First-principles data

1. BaZn2O3 (Immm): DFT (r2SCAN) avg. on-site spring constant k of Ba 101 N/m, avg. on-site spring constant k of Zn 152 N/m, avg. on-site spring constant k of O 133 N/m